Computed values

When YPd6Sn intermetallic (P4/mmm) is calculated with r²SCAN, the elastic stiffness C11 is 210 GPa, the elastic stiffness C12 is 116 GPa, the elastic stiffness C13 is 124 GPa, the elastic stiffness C33 is 209 GPa, the elastic stiffness C44 is 76.7 GPa and the elastic stiffness C66 is 67.0 GPa.
We ran r²SCAN on Ca3Ni4Sn2 intermetallic (C2/m) and found that its elastic stiffness C11 is 89.8 GPa, its elastic stiffness C12 is 39.4 GPa, its elastic stiffness C13 is 46.5 GPa, its elastic stiffness C22 is 150 GPa, its elastic stiffness C23 is 64.5 GPa and its elastic stiffness C33 is 122 GPa.
When Ni7Pt3 intermetallic (C2/m) is calculated with r²SCAN, the elastic stiffness C44 is 123 GPa, the elastic stiffness C55 is 75.2 GPa, the elastic stiffness C66 is 107 GPa, the elastic stiffness C15 is 15.3 GPa, the elastic stiffness C25 is 0.2 GPa and the elastic stiffness C35 is -25.6 GPa.
We ran r²SCAN+rVV10 on As2S3O12 (P21/c) and found that its elastic stiffness C11 is 95.4 GPa, its elastic stiffness C12 is 17.6 GPa, its elastic stiffness C13 is 19.2 GPa, its elastic stiffness C22 is 34.6 GPa, its elastic stiffness C23 is 13.1 GPa and its elastic stiffness C33 is 27.5 GPa.
When NiAl2Cr3S8 (nickel aluminum chromium sulfide) (R3m) is calculated with r²SCAN, the elastic stiffness C11 is 160 GPa, the elastic stiffness C12 is 60.8 GPa, the elastic stiffness C13 is 59.8 GPa, the elastic stiffness C33 is 178 GPa, the elastic stiffness C44 is 47.5 GPa and the elastic stiffness C14 is 5.8 GPa.
When Y2Co(SO4)2(TeO3)2 (P-1) is calculated with r²SCAN+U, the elastic stiffness C44 is 21.5 GPa, the elastic stiffness C55 is 30.7 GPa, the elastic stiffness C66 is 26.2 GPa, the elastic stiffness C14 is -5.7 GPa, the elastic stiffness C15 is 1.7 GPa and the elastic stiffness C16 is -13.3 GPa.
When Ba6Mg7H26 (barium magnesium hydride) (Immm) is calculated with r²SCAN, the elastic stiffness C44 is 26.9 GPa, the elastic stiffness C55 is 39.6 GPa and the elastic stiffness C66 is 32.5 GPa.
We ran r²SCAN+rVV10 on ScPSe2S2 (P-1) and found that its elastic stiffness C45 is 1.0 GPa, its elastic stiffness C46 is -1.9 GPa and its elastic stiffness C56 is 2.1 GPa.
When Sr10MgRu4O20 (strontium magnesium ruthenium oxide) (I4/m) is calculated with r²SCAN, the elastic stiffness C11 is 242 GPa, the elastic stiffness C12 is 87.2 GPa, the elastic stiffness C13 is 76.2 GPa, the elastic stiffness C33 is 241 GPa, the elastic stiffness C44 is 66.8 GPa and the elastic stiffness C66 is 85.7 GPa.
We ran r²SCAN on CaFe2PN (Cmcm) and found that its elastic stiffness C11 is 200 GPa, its elastic stiffness C12 is 73.7 GPa, its elastic stiffness C13 is 66.9 GPa, its elastic stiffness C22 is 277 GPa, its elastic stiffness C23 is 45.2 GPa and its elastic stiffness C33 is 224 GPa.
When TlIn5S6 (thallium indium sulfide) (P21/m) is calculated with r²SCAN+rVV10, the elastic stiffness C44 is 23.6 GPa, the elastic stiffness C55 is 12.8 GPa, the elastic stiffness C66 is 24.1 GPa, the elastic stiffness C15 is -6.3 GPa, the elastic stiffness C25 is -1.3 GPa and the elastic stiffness C35 is 0.4 GPa.
When Ba6SrCa8 intermetallic (R-3) is calculated with r²SCAN, the elastic stiffness C15 is -0.8 GPa.